{"formula": "Pt2S3Se", "sg": "P3m1", "xc": "rVV10", "remark": "without LO-TO splitting", "ω_max(Γ) [cm⁻¹]": 314}